First-principles data

defect chalcopyrite CoGa<sub>2</sub>S<sub>4</sub>, temperature: 300, grain: 50 / Boltzmann equation in PET-OMat, on a structure that the potential relaxed and DFT didn't (remark: without scattering by spins) / bb component of the lattice thermal conductivity tensor at 300 K (BTE with MLIP force constants): 11.22 W/m-K / c-axis lattice thermal conductivity at 300 K from the Boltzmann transport equation with a machine-learned potential: 14.58 W/m-K / direction-averaged κ<sub>L</sub> for 50 nm grains at 300 K from the phonon BTE with an MLIP: 4.14 W/m-K
AlVO<sub>3</sub> in No. 148, temperature: 300 / Boltzmann equation in PET-OMat, on a structure that the potential relaxed and DFT didn't (remark: without scattering by spins) / bb component of the lattice thermal conductivity tensor at 300 K (BTE with MLIP force constants): 16.12 W/m-K / c-axis lattice thermal conductivity at 300 K from the Boltzmann transport equation with a machine-learned potential: 19.18 W/m-K
α-MnMoO4 in C2/m, temperature: 300 / Boltzmann equation in PET-OMat, on a structure that the potential relaxed and DFT didn't (remark: without scattering by spins) / bb component of the lattice thermal conductivity tensor at 300 K (BTE with MLIP force constants): 1.25 W/m-K / c-axis lattice thermal conductivity at 300 K from the Boltzmann transport equation with a machine-learned potential: 1.48 W/m-K
AgCrO<sub>4</sub> in No. 2, temperature: 300 / Boltzmann equation in PET-OMat, on a structure that the potential relaxed and DFT didn't (remark: without scattering by spins) / bb component of the lattice thermal conductivity tensor at 300 K (BTE with MLIP force constants): 1.41 W/m-K / c-axis lattice thermal conductivity at 300 K from the Boltzmann transport equation with a machine-learned potential: 1.65 W/m-K
Nd<sub>2</sub>MnPdO<sub>6</sub> in No. 14, temperature: 300 / Boltzmann equation in PET-OMat, on a structure that the potential relaxed and DFT didn't (remark: without scattering by spins) / bb component of the lattice thermal conductivity tensor at 300 K (BTE with MLIP force constants): 3.66 W/m-K / c-axis lattice thermal conductivity at 300 K from the Boltzmann transport equation with a machine-learned potential: 3.82 W/m-K
CuCrO<sub>4</sub> in No. 2, temperature: 300 / Boltzmann equation in PET-OMat, on a structure that the potential relaxed and DFT didn't (remark: without scattering by spins) / bb component of the lattice thermal conductivity tensor at 300 K (BTE with MLIP force constants): 1.93 W/m-K / c-axis lattice thermal conductivity at 300 K from the Boltzmann transport equation with a machine-learned potential: 2.46 W/m-K
RbGd<sub>2</sub>CuS<sub>4</sub> in No. 63, temperature: 300 / Boltzmann equation in PET-OMat, on a structure that the potential relaxed and DFT didn't (remark: without scattering by spins) / bb component of the lattice thermal conductivity tensor at 300 K (BTE with MLIP force constants): 1.94 W/m-K / c-axis lattice thermal conductivity at 300 K from the Boltzmann transport equation with a machine-learned potential: 1.95 W/m-K
Na<sub>5</sub>Co<sub>3</sub>F<sub>12</sub> in No. 2, temperature: 300 / Boltzmann equation in PET-OMat, on a structure that the potential relaxed and DFT didn't (remark: without scattering by spins) / bb component of the lattice thermal conductivity tensor at 300 K (BTE with MLIP force constants): 1.27 W/m-K / c-axis lattice thermal conductivity at 300 K from the Boltzmann transport equation with a machine-learned potential: 1.52 W/m-K
α-FeF<sub>3</sub>, temperature: 300 / Boltzmann equation in PET-OMat, on a structure that the potential relaxed and DFT didn't (remark: without scattering by spins) / bb component of the lattice thermal conductivity tensor at 300 K (BTE with MLIP force constants): 5.28 W/m-K / c-axis lattice thermal conductivity at 300 K from the Boltzmann transport equation with a machine-learned potential: 7.59 W/m-K
CaGeN in No. 129, temperature: 300 / Boltzmann equation in PET-MAD, on a structure that the potential relaxed and DFT didn't (remark: without scattering by electrons; metallic, and in good metals electrons carry most of the heat; the lattice part leaves out scattering by electrons, so may be too high) / bb component of the lattice thermal conductivity tensor at 300 K (BTE with MLIP force constants): 6.43 W/m-K / c-axis lattice thermal conductivity at 300 K from the Boltzmann transport equation with a machine-learned potential: 6.31 W/m-K
Li3Ni5O10 in P1, temperature: 300, grain: 50 / Boltzmann equation in PET-OMat, on a structure that the potential relaxed and DFT didn't (remark: without scattering by spins) / bb component of the lattice thermal conductivity tensor at 300 K (BTE with MLIP force constants): 3.31 W/m-K / c-axis lattice thermal conductivity at 300 K from the Boltzmann transport equation with a machine-learned potential: 3.83 W/m-K / direction-averaged κ<sub>L</sub> for 50 nm grains at 300 K from the phonon BTE with an MLIP: 3.59 W/m-K
α-Cu(IO<sub>3</sub>)<sub>2</sub>, temperature: 300 / Boltzmann equation in PET-OMat, on a structure that the potential relaxed and DFT didn't (remark: without scattering by spins) / bb component of the lattice thermal conductivity tensor at 300 K (BTE with MLIP force constants): 0.96 W/m-K / c-axis lattice thermal conductivity at 300 K from the Boltzmann transport equation with a machine-learned potential: 1.28 W/m-K
CuCrSbO<sub>6</sub> in No. 102, temperature: 300 / Boltzmann equation in PET-OMat, on a structure that the potential relaxed and DFT didn't (remark: without scattering by spins) / bb component of the lattice thermal conductivity tensor at 300 K (BTE with MLIP force constants): 11.20 W/m-K / c-axis lattice thermal conductivity at 300 K from the Boltzmann transport equation with a machine-learned potential: 12.43 W/m-K
calcite-type VBO<sub>3</sub>, temperature: 300, grain: 50 / Boltzmann equation in PET-OMat, on a structure that the potential relaxed and DFT didn't (remark: without scattering by spins) / bb component of the lattice thermal conductivity tensor at 300 K (BTE with MLIP force constants): 31.75 W/m-K / c-axis lattice thermal conductivity at 300 K from the Boltzmann transport equation with a machine-learned potential: 29.32 W/m-K / direction-averaged κ<sub>L</sub> for 50 nm grains at 300 K from the phonon BTE with an MLIP: 16.46 W/m-K